DFT results

RPBE ΔSCF on r2SCAN+rVV10 geometries gives a Cl atom (bonded to Ir of the surface) of reacted GaCl3 (split into Cl2Ga (on Ir) and Cl (on Ir)) on p(2×2)-O/Ir(111) (0.25 ML, fcc hollow) (surface coverage 0.98 nm⁻²) (remark: its lab check passed, but had no case like this; other products may be lower) a Cl 2p3/2 core-level binding energy relative to EF (calibrated against one experimental peak) of 196.98 eV.
r2SCAN ΔSCF on r2SCAN+rVV10 geometries gives a Cl atom (bonded to Al of the surface; accepting an H bond from O) of reacted HCl (split into Cl (on Al) and H (on O)) on bare (1-102) surface of α-Al2O3 (surface coverage 0.82 nm⁻²) (remark: its lab check passed, but had no case like this; other products may be lower) a Cl 2p3/2 BE (vs. E_vac of the adsorbate-free surface, one-point calibration to experiment) of 203.61 eV.
HSE06 ΔSCF on r2SCAN+rVV10 geometries predicts that a Cl atom (bonded to Ti of the surface) of the adsorbed product of the step TiCl4 → TiCl3* + Cl* on bare TiO2 rutile (110) surface (surface coverage 0.87 nm⁻²) (remark: its lab check passed, but had no case like this; the product may have lower forms) has a Cl 2p3/2 BE (vs. E_vac of the adsorbate-free surface, one-point calibration to experiment) of 204.02 eV.
HSE06 ΔSCF on r2SCAN+rVV10 geometries gives a Cl atom (bonded to Hf; one of 4 alike) of intact adsorbed HfCl4 on Si0.5Ge0.5(100) with every Si–Ge dimer saturated by OH (on Si) and H (on Ge), adjacent dimers in a row oppositely oriented (surface coverage 0.82 nm⁻²) (remark: its lab check passed, but had no case like this; one random arrangement of the alloy) a Cl 2p3/2 BE (vs. E_vac of the adsorbate-free surface, one-point calibration to experiment) of 204.12 eV.